First-principles data

(101)-oriented α-cristobalite SiO2 with surface concentrations of 2.4 × 10¹⁴ OSi(CH3)3/cm² and 2.4 × 10¹⁴ OH/cm², O atom (bonded to O and Si of the surface; accepting an H bond from O) of adsorbed atomic O, coverage 0.61 per nm² by PBEsol ΔSCF on r2SCAN+rVV10 geometries (remark: its lab check passed, but had no case like this; one of several forms of this termination; at best metastable, as a reacted form is lower; a bond of the surface opens; less sure, as electrons probably drifted into a level that the hole pulls down) → O 1s core-electron binding energy (CEBE) from the adsorbate-free substrate's vacuum level on a scale anchored to one measured line 538.30 eV, O 1s BE shift from the substrate signal 1.08 eV